{"compound": "LaCoGeSi₂", "space_group": "I4mm", "method": "DFT-r2SCAN", "remark": "metallic, and in good metals electrons carry most of the heat", "K/G": 1.64, "vl [km/s]": 5.75, "speed of sound (transverse waves) [km/s]": 3.33, "average elastic wave velocity vm [km/s]": 3.70, "ΘD [K]": 425, "minimal lattice thermal conductivity (k_min) [W/mK]": 1.0}